Simulation summary

According to r2SCAN meta-GGA, hydrogen at the coincidence-lattice interface of rhodium (111) with the oxygen-terminated (0001) face of α-quartz SiO₂ (most energetically favourable site, 1 impurity atom per 0.81 nm², cell matching 13:4, misorientation 13.9°, strain on SiO₂ -1.5%/-1.5%) (remark: an idealized interface, with no sites tried inside the SiO2) has a shortest H–O interatomic distance involving the solute of 1.02 Å, a Bader charge of the H solute of 0.67 e and a V_Voronoi of the H solute of 10.3 Å³.